Relaxed structures from a DFT study of a free-standing (-111) film of 6 cation layers cut from monoclinic (P21/c) Hf0.5Zr0.5O2; Hf and Zr in alternate planes, with 2 H2O taken up on each face, doped with 1 Si for Hf per 44 Å² cell

They can include metastable forms, forms that only their symmetry keeps from distorting, and reference structures, such as a clean host or a free molecule. Many lattices were held, and may come from another functional. Learned potentials proposed many of the starting structures, and made any amorphous part.

A film (8 H, 11 Hf, 52 O, 1 Si and 12 Zr atoms), relaxed in r2SCAN+rVV10:
84
Lattice="6.7262 0 0 3.2387 6.5365 0 0 0 34.8" pbc="T T F"
H 1.459 1.023 7.024
H 4.906 0.365 7.181
H 3.716 1.381 7.248
O 4.724 1.309 7.293
O 2.115 1.446 7.586
H 8.341 3.515 7.856
O 8.379 4.389 8.287
O 5.461 3.702 8.843
O 6.796 0.187 8.973
Zr 3.537 4.602 9.38
Hf 5.296 1.673 9.471
O 3.916 0.053 9.559
Zr 1.984 0.998 9.643
O 3.347 2.565 9.571
Hf 6.954 4.611 9.954
O 7.249 2.429 10.258
O 5.048 5.548 10.543
O 8.917 4.785 10.85
O 5.095 1.836 11.5
O 2.271 1.211 11.908
O 6.762 4.362 12.072
Zr 7.027 2.129 12.388
O 0.131 0.112 12.718
Hf 5.282 5.753 12.724
O 3.974 4.161 12.858
Zr 8.748 5.089 12.88
Hf 3.775 2.146 13.073
O 7.241 6.479 13.48
O 1.798 3.085 13.61
O 5.699 2.386 13.936
O 5.123 5.962 14.764
O 9 5.298 15.095
O 3.528 1.885 15.184
Zr 7.005 6.232 15.657
Hf 2.075 3.276 15.816
O 7.476 1.703 15.946
Zr 5.551 2.632 15.93
O 6.875 4.215 15.901
Hf 3.771 6.241 16.288
O 4.067 3.984 16.549
O 5.287 0.704 16.721
O 5.642 6.491 17.375
O 1.9 3.425 17.808
O 3.227 5.747 18.175
O 5.842 2.828 18.292
Zr 3.862 3.778 18.681
Zr 5.677 0.792 18.926
O 3.624 1.671 18.985
Si 2.614 0.26 19.095
O 7.407 5.901 19.093
Hf 7.335 3.909 19.26
O 1.118 1.126 19.547
O 5.336 5.023 19.71
O 2.508 4.093 20.168
O 5.578 1.05 20.913
O 2.784 0.389 21.254
O 7.112 3.474 21.297
Zr 0.79 1.255 21.724
O 4.393 3.336 22.014
Hf 5.71 4.943 21.958
O 3.806 5.824 22.103
Zr 2.457 4.234 22.174
Hf 4.247 1.346 22.451
O 7.692 5.616 22.773
O 2.26 2.25 22.949
O 6.144 1.622 23.333
O 5.559 5.119 23.992
O 2.714 4.413 24.339
O 3.983 1.026 24.564
Zr 7.52 5.358 24.919
O 1.186 0.855 25.226
Hf 2.54 2.426 25.203
O 7.362 3.377 25.342
Zr 5.953 1.768 25.37
Hf 4.222 5.365 25.454
O 4.422 3.265 25.887
O 9.037 6.27 26.014
O 6.035 5.591 26.575
H 6.061 6.481 26.982
O 2.441 1.918 27.226
H 7.546 2.019 27.621
O 6.545 2.107 27.6
H 6.381 3.053 27.717
H 3.109 2.336 27.776
